| formula | system | method | remark | infrared intensity I_⊥ (per cell, field perpendicular to the surface plane) [km/mol] |
|---|---|---|---|---|
| α-cristobalite SiO2(101) with 4.9 single silanols per nm² | band of the Hf-O stretch of O bonded to C and Hf (mixed with the skeletal bend at O bonded to C and Hf; one mode per cell) at the reacting site after the step O-HfCl3* + glycol → O-HfCl2(OCH2CH2OH)* + HCl (earlier: HfCl4 binds at O-H and loses Cl as HCl), 1.6 nm² cell | r2SCAN+rVV10 | not checked against measurements; the product may have lower forms | 2.9 |